half-Heusler MgPtSb / DFT-r2SCAN / unscreened plasma energy of free electrons 6.26 eV / lowest plasmon 2.15 eV / width of clear window above plasmon 0.00 eV / plasmonic quality −ε1/ε2 at 633 nm 1.0 / sunlight absorbed by an opaque piece 40 % / daylight through a 10 nm film 73 %
tetragonal MgNd2Ni2 [P4/mbm, #127] / DFT-r2SCAN / unscreened plasma energy of free electrons 3.29 eV / least unscreened plasma energy over polarisations 3.13 eV / lowest plasmon 12.75 eV / plasmonic quality −ε1/ε2 at 633 nm 0.26 / sunlight absorbed by an opaque piece 36 % / daylight through a 10 nm film 21 %
cubic BaMgSrZn [F-43m, #216] / DFT-r2SCAN / unscreened plasma energy of free electrons 3.60 eV / lowest plasmon 8.47 eV / plasmonic quality −ε1/ε2 at 633 nm 0.45 / sunlight absorbed by an opaque piece 37 % / daylight through a 10 nm film 38 % / mean interband ε2 from 800 to 2500 nm 26
cubic Fe4ScZn [F-43m, #216] / DFT-r2SCAN / unscreened plasma energy of free electrons 3.73 eV / lowest plasmon 14.57 eV / plasmonic quality −ε1/ε2 at 633 nm 0.22 / sunlight absorbed by an opaque piece 37 % / daylight through a 10 nm film 25 % / mean interband ε2 from 800 to 2500 nm 53